DFT results

Calculations on the (010) surface of Sr2PdAuIn4 (space group Amm2) (6.8 Å film) with PBEsol yield a surface energy of 0.91 J m⁻².
With LDA, we obtain for the (0001) face of europium cadmium antimonide EuCd2Sb2 (space group P-3m1, trigonal) (film 14.9 angstroms in thickness) (remark: doubtful: it includes the strain energy of another functional's geometry) a surface energy of 0.48 J m⁻².
Calculations on a Sc2ZrNiAu2Al3(010) slab (space group Amm2, orthorhombic) (film 12.5 angstroms in thickness) with PBEsol yield a surface energy of 1.80 J m⁻².
With HISS, we obtain for the (100) surface of CoIn2 (space group Fddd) (6.4 Å film) (remark: doubtful: it includes the strain energy of another functional's geometry) a surface energy of -0.45 J m⁻².
With r²SCAN+SOC, we obtain for an ordered Ta1.5Nb0.5CN(11-20) slab (space group P-6m2, hexagonal) (film 7.4 angstroms in thickness) (remark: doubtful: it includes the strain energy of another functional's geometry) a surface energy of 2.91 J m⁻².
With r2SCAN, we obtain for an intermetallic La4Ir2Rh(110) slab (space group C2/m, monoclinic) (film 12.2 angstroms in thickness) a surface energy of 1.02 J m⁻².
Calculations on the (110) surface of Sc4GeTe4 (space group C2/m) (11.3 Å film) with PBEsol yield a surface energy of 1.10 J m⁻².
Calculations on an intermetallic Sr2Ag2In(101) slab (space group P4/mbm, tetragonal) (film 9.4 angstroms in thickness) with LDA (remark: doubtful: it includes the strain energy of another functional's geometry) yield a surface energy of 0.89 J m⁻².
Calculations on the (0001) surface of Ta2W5 (space group R-3m) (12.9 Å film) with EAM (force field) yield a surface energy of 3.10 J m⁻².
Calculations on the (100) face of lead tin selenide Pb4SnSe5 (space group Immm, orthorhombic) (film 4.3 angstroms in thickness) with GAM (remark: doubtful: it includes the strain energy of another functional's geometry) yield a surface energy of 0.10 J m⁻².
With SCAN+rVV10, we obtain for the (010) surface of In2GaP2Sb (space group Cm) (4.2 Å film) (remark: doubtful: it includes the strain energy of another functional's geometry) a surface energy of 0.55 J m⁻².
Calculations on an intermetallic Sr6Pt2Pd(10-11) slab (space group P-31m, trigonal) (film 14.1 angstroms in thickness) with HSE06 (remark: doubtful: it includes the strain energy of another functional's geometry) yield a surface energy of 0.50 J m⁻².
Calculations on an intermetallic Ti5Ni7(10-10) slab (space group P-3m1, trigonal) (film 4.1 angstroms in thickness) with PBEsol yield a surface energy of 2.41 J m⁻².
With HSE06, we obtain for an intermetallic MgPt2In(100) slab (space group I4/mmm, tetragonal) (film 6.2 angstroms in thickness) (remark: doubtful: it includes the strain energy of another functional's geometry) a surface energy of 1.28 J m⁻².
Calculations on a SrPdCuAsSb(100) slab (space group P4/nmm, tetragonal) (film 4.5 angstroms in thickness) with r2SCAN yield a surface energy of 0.68 J m⁻².
Calculations on an intermetallic Ru3CuAl2(10-10) slab (space group P-3m1, trigonal) (film 7.3 angstroms in thickness) with HSE06 (remark: doubtful: it includes the strain energy of another functional's geometry) yield a surface energy of 2.15 J m⁻².